First-principles data

Crystal & Symmetry & Case & Theory & Result \\
\hline
Mn3FeSb4 & P-3m1 & double counting: fixed, kelvin: 600 & PBEsol+DMFT at 600 K with a fixed double counting & proportion of states on the magnetic ions at the poorer edge of the DMFT band gap, defined as 0 if the gap is absent or set by a broad band 0.0 % \\
BeV2O6 (beryllium vanadium oxide) & C2 & - & r²SCAN & volume per atom 11.7 Å^3/atom \\
SrHf(BO3)2 & P-31c & - & HSE & theoretical band gap Eg 6.92 eV \\
Ni2Be9B (nickel beryllium boride) & R3m & - & r²SCAN & formation energy per atom -0.24 eV/atom \\